Crystal, Symmetry, Case, Functional, Surface energy [J/m2]
Rh2GaGe2, P-3m1, (02-21) face, r2SCAN, 1.12